Simulation summary

PdCoPt₃Ni₃ (Pmm2, orthorhombic)
functional: PET-OMat-S (machine-learned potential)
B_0: 199 GPa

ordered SrZr₀.₅Ti₀.₅O₃ (I4/m, tetragonal)
functional: r²SCAN
remark: doubtful
direction-averaged hole mass m_h (harmonic mean): 1.868 m₀

GaP, same cell size and shape as InP
functional: PBE+D3(BJ)
polycrystalline longitudinal sound velocity: 4.534 km s⁻¹
aggregate shear-wave velocity V_S: 3.302 km s⁻¹
Debye temperature (elastic): 360.2 K
lab value: unstrained GaP (cubic, F-43m): Debye temperature 460 K

LiNi₃O₂F₆ (P2₁/c, monoclinic)
functional: PBE+U
maximum spin magnetic moment on a single atom: 1.910 Bohr magnetons

ordered Hf₀.₂₅Zr₀.₇₅O₂ (Amm2, orthorhombic), 15 GPa
functional: mBJ
remark: doubtful
direction-averaged hole mass m_h (harmonic mean): 1.166 m₀

Bi₂TeI (R3̄m, rhombohedral), biaxial ε_∥ = -3.6%, (0001) plane
functional: PBE+D3(BJ)
perpendicular strain ε_⊥ along the (0001) normal: 4.496 %

SnSSe, sheet
functional: WC
remark: doubtful: it includes the strain energy of another functional's geometry
formation energy from the elements: -0.4 eV atom⁻¹

TiCoGe (P-62m), +0.75% biaxial strain in the (0001) plane
functional: GGA-PBE
perpendicular strain ε_⊥ along the (0001) normal: -0.884 %

Ru (Fm-3m)
functional: GGA-PBE
DOS near E_F (about ±0.2 eV): 1.115 states/eV per atom
⟨v_F⟩: 6.632 10⁵ m/s
VRH shear modulus G: 189.0 GPa
E_VRH: 469.8 GPa
elastic stiffness coefficient c11: 472.6 GPa
elastic stiffness coefficient c12: 220.0 GPa
lab value: Ru (hcp, P63/mmc): shear modulus 173 GPa, Young's modulus 414 GPa (293 K, static)

SrY₂CoO₅ (Immm, orthorhombic), biaxial ε_∥ = +1.2%, (001) plane
functional: GGA-PBEsol
DOS near E_F (about ±0.2 eV): 0.187 states/eV per atom
spin polarisation in the vicinity of the Fermi level: -53.07 %
E_strain: 3.352 meV atom⁻¹
direction-averaged in-plane stress σ_ip (positive for tension): 3.439 GPa

Ti₃VO₈ (Cm, monoclinic), biaxial ε_∥ = -1.5%, (001) plane
functional: GGA-PBE
maximum spin magnetic moment on a single atom: 0.875 Bohr magnetons
E_strain: 5.425 meV atom⁻¹
direction-averaged in-plane stress σ_ip (positive for tension): -4.487 GPa

Ga₃PAsSb (P3m1, trigonal)
functional: PBE+D3
formation energy from the elements: -0.3 eV atom⁻¹